cubic diamond (C), interstitial N atom (N$_{i}$), charge 0, spin 1/2, about C2v symmetry, nucleus: C with 4 C at 1.52 to 1.55 Å, 2.47 Å from the atom with the most spin, mean of 2 alike; PBEsol on HSE06 geometries; ¹³C Fermi contact term a 12.9 MHz; ¹³C anisotropic hyperfine parameter b (A∥ = a + 2b) 1.07 MHz; spin-up minus spin-down electron count in the atom's Voronoi cell 0.003 electrons
isolated system of one neutral nitrogen atom and one neutral potassium atom, lowest electronic state found, spin-unrestricted; scalar-relativistic PBE0 (remark: unlike r2SCAN's); 2M_S at R = 0.2 Å 0.00; 2M_S at R = 0.25 Å 0.00; 2M_S at R = 0.3 Å 0.00
amorphous indium gallium oxide with an atomic In:Ga ratio of 1:1, In atom (bonded to 6 O at 2.06 to 2.43 Å), defect-free, quenched sample 2; r²SCAN with semicore states (remark: such values missed their lab check, which had only other elements; a learned potential made the glass); QCC C_Q for In-115 -216 MHz
isolated system of one neutral hafnium atom and one neutral tungsten atom, lowest electronic state found, head-on collision, by centre-of-mass energy; scalar-relativistic ωB97M-V (remark: not checked against measurements; lacks spin-orbit coupling, which matters here); distance of closest approach at 1 eV 1.830 angstrom; distance of closest approach at 3 eV 1.752 angstrom; distance of closest approach at 10 eV 1.602 angstrom; distance of closest approach at 30 eV 1.413 angstrom; distance of closest approach at 100 eV 1.184 angstrom
the reaction Zn(C2H5)2* + MoF5* → Zn(C2H5)2F* + MoF4* on Mo(110); RPBE//rev-vdW-DF2 (remark: no saddle, as the path falls straight to the products); E$_{max}$(proposed path) − ΣE(separately adsorbed reactants) 0.35 eV
cubic ScAl$_{3}$ (Pm$\bar{3}$m), Ta atom occupying a Sc lattice site (Ta$_{Sc}$), rich limits set by the pure elements or spontaneous vacancies, ignoring other compounds; PBEsol on r²SCAN geometries (remark: not checked against measurements); solution energy of Ta under Al-rich conditions, relative to bulk Ta -0.75 eV; solution energy of Ta under Sc-rich conditions, relative to bulk Ta 1.14 eV
gaseous Co(acac)(C2H4)2, acac: acetylacetonato; r²SCAN-D4//PBE0-D3(BJ) (remark: a ground state's spin is unsure); spin-state energy difference E$_{singlet}$ − E$_{triplet}$ 17.1 kJ/mol
pristine TiN(100), reaction [C4H10O3P]* + Ru(dmbd)(CO)3 → [C4H10O3P]Ru(dmbd)(CO)2* + CO (Ru(dmbd)(CO)3 = tricarbonyl(2,3-dimethylbutadiene)ruthenium) at a full inhibitor layer of butylphosphonic acid (bound by BuPO3H2 → PC4H10O3* + ½ H2; 5.6 per nm²), 1.78 nm² cell; r²SCAN+rVV10 (remark: not checked against measurements; from a constrained structure, not a true saddle); E$_{TS}$ − E(separated reactants) 6.90 eV; barrier height measured from the adsorbed state 7.34 eV
bare Cu(111) slab, surface Cu atom (bonded to 9 Cu, and to C of the adsorbate; 0.1 Å above the adsorbate-free surface's top heavy atom; one of 3 alike) beside reacted ZnEt2 (split into C2H5Zn (on Cu) and C2H5 (on Cu)), coverage 0.67 per nm²; r²SCAN+rVV10 (remark: other products may be lower); smallest bonded Cu–Cu distance 2.46 angstrom; Cu-Cu bond length (max) 2.57 angstrom; interatomic distance of the Cu-C bond (substrate to adsorbate) 2.27 angstrom
2H-MoS$_{2}$, Ba atom occupying a Mo lattice site (Ba$_{Mo}$), with the pure elements as reservoirs; rev-vdW-DF2 with HSE06 band edges (remark: not converged with the cell's size; not checked against measurements); energy of defect formation with the Fermi level at the gap centre 4.90 eV; favored charge state for the Fermi level at the gap center -1 e
dissociative electron attachment to gas-phase CHF=CH giving F⁻ + C$_{2}$H$_{2}$, parent molecule: 2-fluorovinyl radical; r²SCAN-D4//ωB97X-D3(BJ) (remark: not checked against measurements); thermodynamic threshold (T = 0 K) -0.98 eV
gas-phase reaction Co(acac)(C2H4)2 + H2 → CoH(C2H4)2 + Hacac, acac: acetylacetonato; transition-state theory on PBE0-D3(BJ) (remark: not checked against measurements; the saddle lies below the separated products; a ground state's spin is unsure; oxidative addition wasn't searched); base-10 logarithm of the per-molecule reaction rate in s⁻¹ at 200 °C and p(co-reactant) = 100 Pa -7.0; base-10 logarithm of the per-molecule reaction rate in s⁻¹ at 300 °C and p(co-reactant) = 100 Pa -5.1; base-10 logarithm of the per-molecule reaction rate in s⁻¹ at 400 °C and p(co-reactant) = 100 Pa -3.7
β-Ga$_{2}$O$_{3}$, complex of a F atom occupying an O lattice site and a C atom occupying an O lattice site (F$_{O}$–C$_{O}$), charge 0, spin 1/2, on the O site with 3 Ga at a mean 1.91 Å and the O site with 3 Ga at a mean 1.87 Å, about C1 symmetry, nucleus: Ga with 1 C at 1.87 Å and 3 O at 1.87 to 1.90 Å, 1.87 Å from the atom with the most spin; r²SCAN on HSE06 geometries (remark: this charge is never the stable one; the isotropic part lacks core polarization; in a test radical the isotropic part was over 25% off the all-electron value); gallium-69 contact hyperfine constant -198 MHz; anisotropic part (A∥ − a$_{iso}$)/2 of the ⁶⁹Ga hyperfine interaction 7.08 MHz
•Ge≡Ge3 defect near the GeO$_{2}$/Ge(001) interface, 0.8 Å into the Ge from interface 1; HSE06 (remark: one site in one model); total spin magnetic moment (q = -1) 0.00 μ_B; length of the shortest bond formed by the Ge atom, with Ge, in the -1 charge state 2.465 angstrom; Q(Ge) from IAO analysis, charge state -1 -0.11 e
antipolar orthorhombic (Pbca) Hf0.5Zr0.5O2 with Ni on 6.25% of the cation sites and compensating vacancies on 3.12% of the O sites, stress-free, one quasi-random Hf15Zr15Ni2O62 cell; r²SCAN+rVV10; CN_eff(Ni) 4.9; mean interatomic distance from Ni to its bonded neighbors 2.061 angstrom; CN_eff(Hf) 6.6; mean interatomic distance from Hf to its bonded neighbors 2.121 angstrom; CN_eff(Zr) 6.7; mean interatomic distance from Zr to its bonded neighbors 2.145 angstrom
Au monomer on Ta(110), unreacted with the surface; PBEsol (remark: the same calculation in r2SCAN+rVV10 missed its lab check); atomic binding energy to the surface, referenced to the atom in vacuum (positive if bound) 4.58 eV